Computed values

We ran B3LYP-D4/C-PCM with no outer waters on [NbO(H2PO4)(OH)2(H2O)2](aq) (distorted octahedral, singlet, ligand bound by 1 phosphoryl O, protonated at phosphoryl O ×2; ligand, in any protonation state: phosphate) and found that its bond length from Nb to the ligand's phosphoryl O is 2.081 Å, its Nb–O(oxo) bond distance is 1.729 Å, its shortest Nb–OH bond length is 1.929 Å, its maximum Nb–O bond length to a hydroxide ligand is 1.960 Å, its shortest Nb–O_w bond distance is 2.238 Å and its longest Nb–OH2 bond length is 2.451 Å.